{"formula": "Cl1 Cs6 F3 H2", "sg": "C2/m", "xc": "HSE06", "calculated energy band gap [eV]": 4.5}
{"formula": "Ba2InBiAs", "sg": "P21/m", "xc": "r2SCAN+rVV10", "absolute value of the nuclear quadrupole coupling constant of bismuth [MHz]": 422, "highest zero-field quadrupole resonance frequency of the Bi nuclei [MHz]": 68.8, "Vzz at the As nucleus [×10²¹ V/m²]": 15.4, "electric field gradient asymmetry η at the arsenic nucleus": 0.44, "absolute value of the nuclear quadrupole coupling constant of arsenic [MHz]": 116, "highest zero-field quadrupole resonance frequency of the As nuclei [MHz]": 59.9}
{"formula": "B1 Ga2 Pt6", "sg": "Fm-3m", "xc": "r2SCAN", "remark": "elastically unstable", "second-order elastic constant C11 [GPa]": 270, "second-order elastic constant C12 [GPa]": 195, "second-order elastic constant C44 [GPa]": -32.3}
{"formula": "Pt5 Ti1", "sg": "Cmmm", "xc": "r2SCAN", "interband part of Im ε(ω) at a photon energy of 0.5 eV": 103, "interband part of Im ε(ω) at a photon energy of 0.75 eV": 49, "interband part of Im ε(ω) at a photon energy of 1 eV": 39, "interband part of Im ε(ω) at a photon energy of 1.25 eV": 36, "interband part of Im ε(ω) at a photon energy of 1.5 eV": 37, "interband part of Im ε(ω) at a photon energy of 2 eV": 43}
{"formula": "Rb3 Se2 Ta1 Te2", "sg": "Fmm2", "xc": "r2SCAN+rVV10", "avg. Bader charge (Rb) [e]": 0.80, "avg. Bader charge (Ta) [e]": 1.69, "avg. Bader charge (Te) [e]": -1.03, "avg. Bader charge (Se) [e]": -1.01}
{"formula": "As2 Sc7 Te2", "sg": "Imm2", "xc": "r2SCAN", "interband part of Im ε(ω) at a photon energy of 0.5 eV": 64, "interband part of Im ε(ω) at a photon energy of 0.75 eV": 40, "interband part of Im ε(ω) at a photon energy of 1 eV": 23, "interband part of Im ε(ω) at a photon energy of 1.25 eV": 14, "interband part of Im ε(ω) at a photon energy of 1.5 eV": 12, "interband part of Im ε(ω) at a photon energy of 2 eV": 10}
{"formula": "Ag1 Mg3 Pd1", "sg": "Cmcm", "xc": "r2SCAN", "bulk elastic modulus [GPa]": 67}
{"formula": "Ca2MgSn5", "sg": "Pbam", "xc": "r2SCAN", "volume-normalized absorption cross section of a small nanosphere in water (400–700 nm) [μm²/μm³]": 12, "volume-normalized absorption cross section of a small nanosphere in water (700–1350 nm) [μm²/μm³]": 2.1}
{"formula": "N7 P4 Rb1", "sg": "Pnma", "xc": "r2SCAN", "ΔE(VB1–VB2) [eV]": 0.00}
{"formula": "Ba3CeTh2As6", "sg": "C2/m", "xc": "r2SCAN+rVV10", "Th 5f orbital occupancy per atom": 0.5, "Th 5f-band center vs. VBM (occupied states) [eV]": -0.74, "As 4s orbital occupancy per atom": 1.6, "As 4s-band center vs. VBM (occupied states) [eV]": -9.18, "As 4p orbital occupancy per atom": 4.2, "As 4p-band center vs. VBM (occupied states) [eV]": -1.21}
{"formula": "Al2 Si1 Zr1", "sg": "I-4m2", "xc": "r2SCAN", "closest Al–Si contact distance [Å]": 2.76, "closest Zr–Al contact distance [Å]": 2.76}
{"formula": "Al1 Sn3 V12", "sg": "Pmmm", "xc": "r2SCAN", "remark": "metallic, and in good metals electrons carry most of the heat", "ratio of bulk to shear moduli (K/G)": 1.67, "longitudinal sound velocity vL [km s⁻¹]": 5.59, "sound velocity vT (shear mode) [km s⁻¹]": 3.23, "average sound velocity [km s⁻¹]": 3.58, "Debye temperature [K]": 429, "minimum lattice thermal conductivity [W/m-K]": 1.1}